Computed values

| Formula | Symmetry | Case | Method | Remark | Substitution energy [eV] |
|---|---|---|---|---|---|
| tetragonal ScCoBN | P4/nmm | bismuth dopant on a scandium site (Bi_Sc), on 1 of 8 sublattice sites | LDA | doubtful: it includes the strain energy of another functional's geometry | 7.1 |